TaTiW2 (space group Fm-3m) / GGA-PBEsol / average volume per atom: 16.1 Å3/atom